[RPBE//rev-vdW-DF2] Ti(cyclo[CCHCHCHCH]) adsorbed on Si/Ti-terminated C54-TiSi2(131) (axes a < b < c) (remark: the same calculation in rev-vdW-DF2 missed its lab check): formation energy, ΔE_form, using solid Ti, CH4 gas and H2 gas as references = 5.54 eV
[r²SCAN] interstitial F in a non-crystalline In-Ga-Zn mixed oxide (In:Ga:Zn = 3:1:2 by moles of metal), site where it relaxes to a fluoride ion in the -1 charge state, d(F–Zn) = 1.93, 2.09, 2.16 Å, EF = EC, μ_F = ½E(F2) (remark: a learned potential made the glass; not checked against measurements; one site in one model; includes a lasting rearrangement of the glass): defect formation energy E^f[X^q] for q = -1 = -3.33 eV
[r²SCAN+rVV10//rev-vdW-DF2] IrO(MeCp) adsorbed on Ir(211) (remark: the same calculation in rev-vdW-DF2 missed its lab check): formation energy relative to Ir(s), CH4(g), H2O(g) and H2(g) = 5.22 eV
[RPBE//rev-vdW-DF2] SiH2F/NiSi2(111) (Si-terminated) (remark: the same calculation in rev-vdW-DF2 missed its lab check): ΔE_form with HF, SiH4 and H2 gases as the energy reference = -1.25 eV
[optB88-vdW//rev-vdW-DF2] Rh(acac) adsorbed on Rh(211), acac: acetylacetonate (remark: the same calculation in rev-vdW-DF2 missed its lab check): formation energy relative to Rh(s), CH4(g), H2O(g) and H2(g) = 3.81 eV
[RPBE//rev-vdW-DF2] W(CO)3 on the (110) surface of tungsten (remark: the same calculation in rev-vdW-DF2 missed its lab check): formation energy relative to W(s), CH4(g), H2O(g) and H2(g) = 5.00 eV
[r²SCAN] N_O in amorphous In-Ga-Zn-O (In:Ga:Zn = 2:2:1), O position with first-shell In at 2.05, 2.07, 2.14 Å in the undefected host, EF at the CB minimum, (1/2)N2 and (1/2)O2 as energy references (remark: a learned potential made the glass; not checked against measurements, and a related check on crystals missed; a single hole may be bound too weakly; one site in one model): defect formation energy E^f[X^q] for q = 0 = 4.66 eV
[DD-PBE0] intact N2 molecule in the interstitial space of amorphous In–Ga–Zn oxide (In/Ga/Zn = 4/1/1), cavity-adjacent position occupied in the 0 charge state by molecular N2, with a 2.42 Å Zn–N bond and the second N uncoordinated by metal, εF at the CBM, chemical potential taken from N2 gas (remark: a learned potential made the glass; not checked against measurements; without dispersion; one site in one model): defect formation energy E^f[X^q] for q = 0 = 1.24 eV
[r²SCAN+rVV10//rev-vdW-DF2] CCHCHC on the (0001) surface of ruthenium (remark: the same calculation in rev-vdW-DF2 missed its lab check): E_form using CH4 gas and H2 gas as references = 3.81 eV
[HSE06] O vacancy near the amorphous SiO2/amorphous InGaZnO4 interface (model 2), 1.7 Å from interface 1 in a-SiO2, coordinated by 2 Si, EF at the a-InGaZnO4 VBM, chemical potential referenced to O2 molecules (remark: one site in one model; not checked against measurements): E^f (q = 0) = 5.75 eV
[r²SCAN+rVV10//rev-vdW-DF2] SiHI adsorbed on Si-terminated CoSi2(111) (remark: the same calculation in rev-vdW-DF2 missed its lab check): ΔE_form with SiH4, HI and H2 gases as the energy reference = -1.94 eV
[HSE06 (relaxed in HSE06)] F_O in amorphous In-Ga-Zn-O (In:Ga:Zn = 2:1:3), O position with first-shell Zn at 1.94, 1.97 Å and In at 2.12, 2.27 Å in the undefected host, EF at the CB minimum, (1/2)F2 and (1/2)O2 as energy references (remark: a learned potential made the glass; not checked against measurements; one site in one model; the ion has left its site, so it's more like an interstitial near a neutral vacancy): defect formation energy E^f[X^q] for q = -1 = 0.07 eV
[r²SCAN] interstitial O in a non-crystalline In-Ga-Zn mixed oxide (In:Ga:Zn = 1:3:6 by moles of metal), at a site where it rests at charge 0 as a peroxide ion, with O bonded to Ga at 1.92 Å, Zn at 2.13 Å, Zn at 2.19 Å, and O bonded to Zn at 2.08 Å, Ga at 2.08 Å, Fermi level at the conduction band minimum, against ½O2 (remark: a learned potential made the glass; not checked against measurements, and a related check on crystals missed; a single hole may be bound too weakly; one site in one model; a lower form of another sort isn't counted; the holes would rather be in the valence band): defect formation energy E^f[X^q] for q = -1 = -0.01 eV
[rev-vdW-DF2] SiH3SiHSiH3 adsorbed on Si-terminated tetragonal MoSi2(112) precovered with 19.4 Mo per nm², 1.24 nm² cell (remark: this method missed its lab check on clean surfaces; the surface itself rearranges; a bond is so stretched that an adsorbate may be little more than its pieces; the layer rearranges into a lower form than its reference; an adsorbed state may be short-lived): E_form using SiH4 gas and H2 gas as references = -5.12 eV, weakening of adsorption relative to the clean surface (positive if weaker) = -4.04 eV
[rev-vdW-DF2] Al(C2H5)(acac) adsorbed on Al-terminated RuAl(100), acac: acetylacetonate (remark: this method missed its lab check): formation energy relative to Al(s), CH4(g), H2O(g) and H2(g) = 2.65 eV
[optB88-vdW//rev-vdW-DF2] COH on the (111) surface of platinum (remark: the same calculation in rev-vdW-DF2 missed its lab check): ΔE_form with CH4, H2O and H2 gases as the energy reference = 0.90 eV